| Compound | Symmetry | System | Functional | Remark | Result |
|---|---|---|---|---|---|
| ordered Pt₃Te₁.₅Se₀.₅ | R3, #146 | - | rev-vdW-DF2 | doubtful | density of states within about 0.2 eV of the Fermi level 0.343 states/eV per atom |
| PtRhAl₂ | I4̄m2, #119 | fixed PtNiAl₂ cell | GGA-PBEsol | - | density of states within about 0.2 eV of the Fermi level 0.420 states/eV per atom; mean Fermi velocity 5.833 10⁵ m/s; Drude plasma energy (mean over directions) 5.841 eV; Drude plasma energy (in the basal plane) 6.062 eV; Drude plasma energy (along c) 5.371 eV; resistivity times mean free path, ρλ (mean over directions) 9.686 10⁻¹⁶ Ω m² |
| Zr₂ZnGa | P4/mmm, #123 | fixed Zr₂ZnAl cell | HSE | - | density of states within about 0.2 eV of the Fermi level 0.712 states/eV per atom; mean Fermi velocity 3.648 10⁵ m/s |
| Ba₂AgCuAl₆ | R3̄m, #166 | - | OFR2 | - | density of states within about 0.2 eV of the Fermi level 0.341 states/eV per atom |
| BiIn3S2Te4 | R3m | on the lattice of BiSc3S2Te4 | rVV10 | - | density of states within about 0.2 eV of the Fermi level 0.263 states/eV per atom |
| Ti | Fddd, #70 | - | GGA-PBEsol | - | density of states within about 0.2 eV of the Fermi level 1.995 states/eV per atom; mean Fermi velocity 2.408 10⁵ m/s |
| YCo₂NiB | P4/mmm, #123 | - | r²SCAN | - | density of states within about 0.2 eV of the Fermi level 0.157 states/eV per atom |
| La2AuSi3 | P-6m2 | - | optB88-vdW | - | density of states within about 0.2 eV of the Fermi level 0.614 states/eV per atom |
| TaZn | P4/mmm | - | r2SCAN+SOC | - | density of states within about 0.2 eV of the Fermi level 0.392 states/eV per atom; mean Fermi velocity 6.692 10⁵ m/s; Drude plasma energy (mean over directions) 5.779 eV; Drude plasma energy (in the basal plane) 6.581 eV; resistivity times mean free path, ρλ (mean over directions) 10.73 10⁻¹⁶ Ω m²; resistivity times mean free path, ρλ (in the basal plane) 8.478 10⁻¹⁶ Ω m² |
| Ba₄GeP | P4/mmm, #123 | sheared by +1.8% between the [110] and [001] axes | HSE | - | density of states within about 0.2 eV of the Fermi level 0.546 states/eV per atom; energy relative to the unstrained cell 0.329 meV/atom; shear stress 0.145 GPa |
| YPdAuAg | I4̄m2, #119 | - | r²SCAN | - | density of states within about 0.2 eV of the Fermi level 0.488 states/eV per atom; mean Fermi velocity 4.891 10⁵ m/s; Drude plasma energy (mean over directions) 4.614 eV; Drude plasma energy (in the basal plane) 4.815 eV; Drude plasma energy (along c) 4.182 eV; resistivity times mean free path, ρλ (mean over directions) 14.30 10⁻¹⁶ Ω m² |
| hcp Ag | P6₃/mmc, #194 | (112̄0) biaxial strain, ε = -2% | GGA-PBEsol | - | density of states within about 0.2 eV of the Fermi level 0.276 states/eV per atom; mean Fermi velocity 13.39 10⁵ m/s; energy relative to the unstrained cell 5.796 meV/atom; mean in-plane stress, positive in tension -2.750 GPa |
| Sr₂Rh₃Sn | R3̄m, #166 | - | HSE | - | density of states within about 0.2 eV of the Fermi level 0.399 states/eV per atom |
| HfCo₃Zn₂ | P4/mmm, #123 | - | r²SCAN | - | density of states within about 0.2 eV of the Fermi level 0.785 states/eV per atom; spin polarisation near the Fermi level -49.39 %; largest spin moment on one atom 1.711 μB |
| Hf₂TaC₃ | P3̄m1, #164 | - | GGA-PBEsol | - | density of states within about 0.2 eV of the Fermi level 0.235 states/eV per atom; shear modulus (Hill average) 213.7 GPa; Young's modulus (Hill average) 511.3 GPa; elastic constant C11 557.0 GPa; elastic constant C12 132.7 GPa; elastic constant C13 152.7 GPa |
| VRuIrGa | F4̄3m, #216 | - | r2SCAN+SOC | - | density of states within about 0.2 eV of the Fermi level 0.689 states/eV per atom; largest spin moment on one atom 1.074 μB; largest orbital moment on one atom, in size 0.026 μB |
| Sr₃GaO | Pm3̄m, #221 | - | r²SCAN | - | density of states within about 0.2 eV of the Fermi level 0.910 states/eV per atom |
| NaInSi | P4/nmm | on the lattice of NaAlSi | WC | - | density of states within about 0.2 eV of the Fermi level 0.220 states/eV per atom |
| CaZrCo2 | P4/mmm | - | HLE17 | doubtful | density of states within about 0.2 eV of the Fermi level 0.534 states/eV per atom; mean Fermi velocity 4.248 10⁵ m/s |
| In2GaBi3 | Cm | - | r²SCAN | - | density of states within about 0.2 eV of the Fermi level 0.405 states/eV per atom |
| SrIr₅ | P6/mmm, #191 | - | HSE12 | - | density of states within about 0.2 eV of the Fermi level 0.867 states/eV per atom |
| AlB3P2As2 | P3m1 | +1% biaxial strain in the (0001) plane | GGA-PBEsol | - | density of states within about 0.2 eV of the Fermi level 0.173 states/eV per atom; energy relative to the unstrained cell 1.577 meV/atom; mean in-plane stress, positive in tension 2.193 GPa |
| Pt₃Pd | I4/mmm, #139 | (001)-plane biaxial strain: +3%, cell clamped out of plane | r2SCAN+SOC | - | density of states within about 0.2 eV of the Fermi level 1.719 states/eV per atom; mean Fermi velocity 2.603 10⁵ m/s; energy relative to the unstrained cell 40.37 meV/atom; mean in-plane stress, positive in tension 13.03 GPa |
| Rh₃Al₅ | P6̄m2, #187 | - | GGA-PBEsol | doubtful | density of states within about 0.2 eV of the Fermi level 0.534 states/eV per atom |